r2SCAN+U predicts that Na4FePtO6 in C2 has a formation energy from the elements of -1.5 eV/atom.
r²SCAN gives Ag2 Ba1 F6 in P-31m a formation energy from the elements of -2.2 eV/atom.
r²SCAN gives Sc5Al2Bi in I4/mcm a formation energy from the elements of -0.5 eV/atom.
r²SCAN predicts that AgZn2MnS4 in I-42m has a formation energy from the elements of -0.7 eV/atom.
r²SCAN predicts that Ba2 Mn2 S5 in P4/mmm has a formation energy from the elements of -1.5 eV/atom.
r²SCAN gives Ca2 In3 Ni1 in Pmm2 a formation energy from the elements of -0.4 eV/atom.
r²SCAN predicts that Ni1 Pt2 in Immm has a formation energy from the elements of -0.1 eV/atom.
r2SCAN+rVV10 predicts that C14H10N8S2 in P-1 has a formation energy from the elements of 0.2 eV/atom.
r2SCAN+rVV10 predicts that CaTi4Te8 in R-3m has a formation energy from the elements of -1.0 eV/atom.
r2SCAN+rVV10 predicts that C16H11BrO2 in P-1 has a formation energy from the elements of -0.1 eV/atom.
r²SCAN predicts that Li1 Na1 Pu1 S3 in P21/m has a formation energy from the elements of -1.7 eV/atom.
r²SCAN gives Ag1 Cu1 O8 Pu2 in P-1 a formation energy from the elements of -1.9 eV/atom.
r²SCAN predicts that Ga6 Gd1 in P4/nbm has a formation energy from the elements of -0.3 eV/atom.
r2SCAN+rVV10 gives Pd1 Se6 U1 in P-1 a formation energy from the elements of -0.6 eV/atom.
r²SCAN predicts that Ni1 Rh1 in C2/m has a formation energy from the elements of 0.0 eV/atom.
r2SCAN+rVV10 predicts that Mo3 S4 Te4 W1 in P-6m2 has a formation energy from the elements of -0.5 eV/atom.